DFT results

Compound	Space group	Theory	Remark	Energy relative to the composition-weighted average of RuSn2 and RhSn2 in their I4/mcm forms [meV/atom]
tetragonal RuRhSn4	I422	DFT (LDA)	doubtful: it includes the strain energy of another functional's geometry	-6.158